[PET-OMat-S (machine-learned potential)] N2V3 (R-3c, #167), neutral Vac_{N}, 40-atom cell, V-rich: defect formation enthalpy ΔHf = -0.2 eV
[r²SCAN+D3(BJ)] Sr2OsH6 (Fm-3m), neutral Os vacancy, 72-atom cell, from the pure elements: defect formation enthalpy ΔHf = 6.6 eV
[r2SCAN] In2LaMgZn (I-4m2, #119), neutral V_{Mg}, 25-atom cell, from the pure elements: defect formation enthalpy ΔHf = 0.6 eV
[HSE06] Cd5Hg2MgTe8 (Pm, #6), neutral V_{Te} (site 1 of 8), 32-atom cell, from the pure elements (remark: doubtful: it includes the strain energy of another functional's geometry): defect formation enthalpy ΔHf = 0.0 eV
[r2SCAN] GeSi2 (Pm), neutral Si vacancy (site 1 of 8), 24-atom cell, Si-rich (remark: doubtful): defect formation enthalpy ΔHf = 3.4 eV
[r²SCAN+rVV10+SOC] Br4InOTa (P1, #1), neutral V_{Br} (site 1 of 2), 28-atom cell, from the pure elements: defect formation enthalpy ΔHf = 2.9 eV
[optB88-vdW] Cd3SSe2 (P6_3mc, #186), neutral Cd_{i}, 48-atom cell, from the pure elements (remark: doubtful: it includes the strain energy of another functional's geometry): defect formation enthalpy ΔHf = 1.8 eV
[r²SCAN+SOC] HfN4Ti4 (I4/m, #87), neutral Ti_{Hf}, 36-atom cell, from the pure elements (remark: doubtful: it includes the strain energy of another functional's geometry): defect formation enthalpy ΔHf = -0.3 eV
[HSE06] Ir3VY2 (R-3m, #166), neutral Y_{Ir}, 24-atom cell, from the pure elements (remark: doubtful: it includes the strain energy of another functional's geometry): defect formation enthalpy ΔHf = 3.7 eV
[PBEsol] MgZn3Se4 (P-43m), neutral Zn vacancy, 32-atom cell, from the pure elements: defect formation enthalpy ΔHf = 3.5 eV
[r2SCAN] Mg5Y (R32, #155), neutral V_{Mg} (next to 10 Mg and 2 Y), 24-atom cell, Mg-rich: defect formation enthalpy ΔHf = 1.0 eV
[MS-B86bl] N3Nb2Zr (R32, #155), neutral C_{i}, 48-atom cell, from the pure elements (remark: doubtful: it includes the strain energy of another functional's geometry): defect formation enthalpy ΔHf = 4.7 eV
[PET-MAD-S 1.6 (machine-learned potential)] La2Zn5Al3 (P-4m2), neutral C interstitial, 30-atom cell, from the pure elements: defect formation enthalpy ΔHf = 1.0 eV
[MACE-MPA-0 (machine-learned potential)] SnSiGe2 (Pmc21), neutral Ge-on-Si antisite (site 2 of 2), 32-atom cell, from the pure elements: defect formation enthalpy ΔHf = -0.2 eV
[LDA] Cs2H2Pd (Pnnm, #58), neutral V_{Cs}, 30-atom cell, from the pure elements (remark: doubtful: it includes the strain energy of another functional's geometry): defect formation enthalpy ΔHf = 2.8 eV
[r2SCAN] SrYAgSTe2 (Cmcm), neutral Y vacancy, 36-atom cell, from the pure elements (remark: doubtful: the cell, or its vacuum, may be too small for this result): defect formation enthalpy ΔHf = 6.5 eV
[optPBE-vdW] TiTaCo3Cu (R3m), neutral Ti-on-Ta antisite, 24-atom cell, from the pure elements (remark: doubtful: it includes the strain energy of another functional's geometry): defect formation enthalpy ΔHf = -0.3 eV
[PBEsol] CaY2Cu (P4/mmm), neutral Y interstitial, 32-atom cell, from the pure elements: defect formation enthalpy ΔHf = 1.6 eV
[r2SCAN] HgZnSTe (P3m1), neutral Te vacancy (site 3 of 3), 36-atom cell, from the pure elements (remark: doubtful): defect formation enthalpy ΔHf = 0.7 eV
[PBEsol] Ba3BiO9Sc2 (P-3m1, #164), neutral Sc_{Ba} (site 1 of 2), 30-atom cell, from the pure elements: defect formation enthalpy ΔHf = -1.7 eV
[PBEsol] FeGaAl (I4mm), neutral Fe-on-Ga antisite, 27-atom cell, from the pure elements (remark: doubtful): defect formation enthalpy ΔHf = 0.8 eV
[r2SCAN] Ge4Sc3 (Cmcm, #63), neutral V_{Ge} (next to 3 Ge and 6 Sc), 42-atom cell, Sc-rich: defect formation enthalpy ΔHf = 0.0 eV
[PET-OMat-S+D3(BJ) (machine-learned potential)] GeN8Si2Sn3 (R3m, #160), neutral Sn_{Si} (4-fold site), 28-atom cell, from the pure elements: defect formation enthalpy ΔHf = 2.1 eV
[MS1] CaTa2O6 (calcium metatantalate) (C2/m, #12), neutral V_{Ta}, 36-atom cell, from the pure elements (remark: doubtful: it includes the strain energy of another functional's geometry): defect formation enthalpy ΔHf = 14.1 eV
[r2SCAN] Ru2Sn3Ti3 (P-62m, #189), neutral Sn_{Ru}, 24-atom cell, from the pure elements: defect formation enthalpy ΔHf = 1.8 eV
[HSE06+D3(BJ)] Se6Sn2Zr (P-3m1, #164), neutral V_{Zr}, 36-atom cell, from the pure elements (remark: doubtful: it includes the strain energy of another functional's geometry): defect formation enthalpy ΔHf = 7.9 eV
[SevenNet-l3i5 (machine-learned potential)] Au2CuSn3 (P312, #149), neutral V_{Cu}, 36-atom cell, from the pure elements: defect formation enthalpy ΔHf = 0.1 eV
[HSE06] Al2O7V2 (C2/c, #15), neutral Vac_{O} (site 3 of 4), 44-atom cell, from the pure elements (remark: doubtful: it includes the strain energy of another functional's geometry): defect formation enthalpy ΔHf = 4.6 eV
[MACE-MPA-0 (machine-learned potential)] CaIr2NbTi (I-4m2, #119), neutral V_{Nb}, 25-atom cell, from the pure elements: defect formation enthalpy ΔHf = 2.4 eV
[LDA] HgS2Te3Zn4 (R3m, #160), neutral V_{S} (site 2 of 2), 40-atom cell, from the pure elements (remark: doubtful: it includes the strain energy of another functional's geometry): defect formation enthalpy ΔHf = 4.0 eV
[OFR2] Mg7Sb (P-6m2, #187), neutral V_{Mg} (site 1 of 3), 48-atom cell, Mg-rich (remark: doubtful: it includes the strain energy of another functional's geometry): defect formation enthalpy ΔHf = 1.0 eV
[r2SCAN] Co7Cu (Fm-3m, #225), neutral V_{Co} (next to 12 Co), 32-atom cell, Cu-rich: defect formation enthalpy ΔHf = 1.6 eV